DFT results

CF2 adsorbed on bare Si(111), with adatoms and rest atoms (2×2), coverage 0.65 per nm², intact; r2SCAN+rVV10 (remark: the gap nearly closes, so it's sensitive to the cell and method; at best metastable, as a reacted form is lower in r2SCAN+rVV10); closest bonding distance of adsorbate C to surface Si: 1.87 Å; largest Δd(C-F) on adsorption: 0.031 Å